the reaction Ir(hfac)(CO)2* → Ir(CO)2* + hfac* on Ir(211) precovered with 7.7 NH per nm², 1.82 nm² cell, hfac: hexafluoroacetylacetonate; rev-vdW-DF2 (remark: this method missed its lab check on clean surfaces' barriers; the barrier may be far too high, as the path may not begin at the reactant's lowest pose; DFT didn't follow the whole path); energy of the transition state relative to the gas-phase reactant -0.89 eV
elementary step HCHO* → CH2* + O* on CH3-covered Ru(0001) with 5.9 preadsorbed CH3 per nm², A = 1.02 nm²; rev-vdW-DF2 (remark: this method missed its lab check on clean surfaces' barriers; any barrier to entering the layer is left out); energy of the transition state relative to the gas-phase reactant -0.29 eV
elementary step CH3CH2OH* → CH3CHOH* + H* on CH2CHCH2-covered Mo(110) with 2.7 preadsorbed CH2CHCH2 per nm², A = 1.12 nm²; RPBE//rev-vdW-DF2 (remark: any barrier to entering the layer is left out); energy of the transition state relative to the gas-phase reactant 1.06 eV
reaction Rh(EtCp)(cod)* → Rh(cyclo[CH2CH2CHCHCH2CHCHCH])(EtCp)* + H* on Rh(211) precovered with 1.1 (EtCp) per nm², 1.78 nm² cell, cod: 1,5-cyclooctadiene; RPBE//rev-vdW-DF2; energy of the transition state relative to the gas-phase reactant 2.26 eV; energy of the transition state less that on the clean surface, both relative to the gas 1.44 eV
reaction Ni(iPr-dad)2* → Ni(iPr-dad)* + iPr-dad* on Al/Ni-terminated NiAl(110) precovered with 1.8 CH3CH(CH2)CH3 per nm², 1.64 nm² cell, iPr-dad: 1,4-diisopropyl-1,4-diazabutadiene; r2SCAN+rVV10//rev-vdW-DF2 (remark: the same calculation in rev-vdW-DF2 missed its lab check on clean surfaces' barriers; any barrier to entering the layer is left out; DFT didn't follow the whole path); energy of the transition state relative to the gas-phase reactant -0.63 eV